First-principles data

YAu3P2 (C2/c)
functional: r2SCAN+rVV10
density: 9.97 g cm⁻³
formation energy ΔEcp relative to the most competing phases: 88 meV/atom
cohesive energy: 4.39 eV atom⁻¹
DOS at EF: 0.13 per eV per atom